DFT results

crystal; system; functional; distance from the Co atom to its nearest neighbour, F (charge +1) [Å]; distance from the Co atom to its nearest neighbour, F (charge -1) [Å]; distance from the Co atom to its nearest neighbour, F (charge -2) [Å]
rhombohedral aluminum trifluoride; cobalt interstitial defect (Coᵢ); HSE06; 2.12; 1.96; 1.99